Task: estimate the DFT-PBE result for wurtzite zinc sulfide (space group #186).
Answer: density 4.006 g/cc, mean nearest-neighbor separation 2.357 Å, unit-cell parameter a 3.846 Å, lattice parameter c 6.306 Å and average nearest-neighbor distance at the 4-coordinate S site 2.358 Å
In experiments on it, the density is 4.09 g/cm³ (wurtzite 2H, X-ray density) and a = 3.814, c = 6.258 Å (wurtzite, metastable phase, stable above 1020 C).